CeFeSi2 (space group P-1) by r2SCAN → free-carrier plasma frequency 0.94 eV, rms band velocity at the Fermi level 1.01 ×10⁵ m/s, ρλ 61.3 ×10⁻¹⁶ Ω m², smallest intraband plasma frequency 0.84 eV, maximum plasma frequency 1.03 eV, ρλ product along the best axis 51.9 ×10⁻¹⁶ Ω m²
Ni5PdPt4 (space group P4/mmm) by r2SCAN → density of states at the Fermi level with spin-orbit coupling 1.04 per eV per atom